indium aluminum phosphide (InAlP2) (P-4m2, #115), Hf incorporated on the In sublattice
functional: DFT (r2SCAN)
Hf–P nearest-neighbour bond length for charge +1: 2.52 Å
Hf dopant offset from the lattice site at q = +1: 0.02 Å
Hf–P nearest-neighbour bond length for charge 0: 2.50 Å
Hf dopant offset from the lattice site at q = 0: 0.03 Å